Compound & System & Theory & Remark & Spin-resolved specific resistance (spin up) [fΩ m²] & Spin-down specific resistance [fΩ m²] \\
\hline
Co segregated at the fcc Rh Σ5 (310)[001] symmetric tilt GB & substituting for Rh, 4.38 solute atoms per nm² & LDA + Landauer transport & the same calculation in r2SCAN missed its lab check on pure metals' clean boundaries; the solute changed the boundary's structure; the functionals differ widely on the added resistance; what a magnetic solute adds depends strongly on the functional; may not be converged & 1.01 & 0.970 \\
Σ59 (7-13)[11-2] symmetric tilt grain boundary in CsCl-type RuAl & - & LDA + Landauer transport & the same calculation in r2SCAN missed its lab check on pure metals' clean boundaries; its magnetic state is unsure & 2.00 & 2.00 \\
fcc Cu Σ11 (113)[1$\bar{1}$0] symmetric tilt GB with Mo at the boundary & substituting for Cu, 1.18 solute atoms per nm² & r²SCAN + Landauer transport & this method missed its lab check on pure metals' clean boundaries; what a magnetic solute adds depends strongly on the functional; the functionals differ on the solute's moment; may not be converged & 0.750 & 0.772 \\